We ran PBE on the neutral point defect V(Mo) in orthorhombic MoN2W (Cmce, orthorhombic) (32-atom host supercell) and found that its electronic DOS in a window of about ±0.4 eV centered on the Fermi energy is 0.397 states/eV per atom.
When Sc3Ta3Ga2N2 (Amm2) is calculated with rSCAN, the electronic DOS in a window of about ±0.4 eV centered on the Fermi energy is 0.446 states/eV per atom.
We ran r²SCAN on the point defect Sc(Nb) in cubic KNbO6PSr (F-43m, cubic) (sublattice concentration 1/4) and found that its electronic DOS in a window of about ±0.4 eV centered on the Fermi energy is 0.260 states/eV per atom.
When Heusler AlFe2Mn (Fm-3m, cubic) is calculated with AM05 (remark: not the ground state), the electronic DOS in a window of about ±0.4 eV centered on the Fermi energy is 0.917 states/eV per atom, the spin polarization ratio near the Fermi energy is 73.59 % and the highest spin moment of any atom is 2.230 μB.
When the point defect Cl(Se) (next to 3 Nb) in trigonal NbS2Se2W (P3m1, trigonal) (12.5% Cl substitution) is calculated with PBE+D3(BJ), the electronic DOS in a window of about ±0.4 eV centered on the Fermi energy is 0.296 states/eV per atom.
When trigonal C2GeSi2Sn (P3m1, trigonal) is calculated with PW91, the electronic DOS in a window of about ±0.4 eV centered on the Fermi energy is 0.102 states/eV per atom.
When the point defect B(Si) (site 1 of 3) in orthorhombic CSi3 (Imm2, orthorhombic) (8.33% B substitution) is calculated with r²SCAN+D3(BJ)-ATM, the electronic DOS in a window of about ±0.4 eV centered on the Fermi energy is 0.089 states/eV per atom.
We ran LAK on trigonal CWZr (P3m1, trigonal) and found that its electronic DOS in a window of about ±0.4 eV centered on the Fermi energy is 0.369 states/eV per atom.
When the point defect Nb(Mo) in tetragonal MoO6Re (P4mm, tetragonal) (sublattice concentration 1/4) is calculated with PBEsol, the electronic DOS in a window of about ±0.4 eV centered on the Fermi energy is 0.166 states/eV per atom.
We ran PBE on the neutral point defect V(Se) (6-fold site) in hexagonal Se4Ti3 (P63/m, hexagonal) (28-atom host supercell) and found that its electronic DOS in a window of about ±0.4 eV centered on the Fermi energy is 0.674 states/eV per atom.
When Fe2NiSe3 (P21/m) is calculated with LDA, the electronic DOS in a window of about ±0.4 eV centered on the Fermi energy is 0.860 states/eV per atom and the highest spin moment of any atom is 0.002 μB.
When the point defect Fe(Ir) in orthorhombic CoIr2PdSi8 (Cmmm, orthorhombic) (sublattice concentration 1/4) is calculated with r²SCAN, the electronic DOS in a window of about ±0.4 eV centered on the Fermi energy is 0.313 states/eV per atom.
When Co substituting for Ni in TiNiSi2 (Pmmm) (1 in 8) is calculated with PBEsol, the electronic DOS in a window of about ±0.4 eV centered on the Fermi energy is 0.529 states/eV per atom.
When Zn substituting for Li in hcp Li (P63/mmc) (1 in 36) is calculated with revPBE, the electronic DOS in a window of about ±0.4 eV centered on the Fermi energy is 0.440 states/eV per atom.
We ran PBEsol on the point defect Co(Ru) in tetragonal NbRu2Ti (P4/mmm, tetragonal) (sublattice concentration 1/16) (remark: doubtful) and found that its electronic DOS in a window of about ±0.4 eV centered on the Fermi energy is 0.778 states/eV per atom and its spin polarization ratio near the Fermi energy is 1.49 %.
We ran PBEsol on the point defect Sb(Ti) in a sheet of TiTe2 (titanium ditelluride) (25% Sb substitution) and found that its electronic DOS in a window of about ±0.4 eV centered on the Fermi energy is 0.476 states/eV per atom.